Calculated properties

HgTl8O4 in C2/m, no. 12 by r2SCAN+rVV10 → DOS(E_F) 0.007 per eV per atom
Zr4LaN6 in Cmcm, no. 63 by r²SCAN → DOS(E_F) 0.11 per eV per atom
Ga3Mg4 in P-3, no. 147 by r²SCAN → DOS(E_F) 0.28 per eV per atom
AgNiY3 in C2/m, no. 12 by r²SCAN → DOS(E_F) 0.87 per eV per atom
ZnPtMn in Imm2, no. 44 by r²SCAN → DOS(E_F) 0.35 per eV per atom
CeB2C in R-3m, no. 166 by r²SCAN → DOS(E_F) 0.54 per eV per atom
Sn2Au2Sr in P4/nmm, no. 129 by r²SCAN → DOS(E_F) 0.36 per eV per atom
Au2ScLa3 in Ibam, no. 72 by r²SCAN → DOS(E_F) 1.02 per eV per atom
Zn3HgK2F12 in C2/m, no. 12 by r²SCAN → DOS(E_F) 0.24 per eV per atom
La2Ag in I4/mcm by r²SCAN → DOS(E_F) 1.17 per eV per atom
ScY2Se4 in Imma, no. 74 by r2SCAN+rVV10 → DOS(E_F) 0.28 per eV per atom
PdMg8Si2 in C2/m, no. 12 by r²SCAN → DOS(E_F) 0.21 per eV per atom
Fe5Ge in P-3m1, no. 164 by r²SCAN → DOS(E_F) 0.59 per eV per atom
Mn3FeP6O24 in R3, no. 146 by r2SCAN+U → DOS(E_F) 0.37 per eV per atom
Ga2Cd3HgY3 in P-62m, no. 189 by r²SCAN → DOS(E_F) 0.32 per eV per atom
Sr5Si7 in P-62m, no. 189 by r²SCAN → DOS(E_F) 0.23 per eV per atom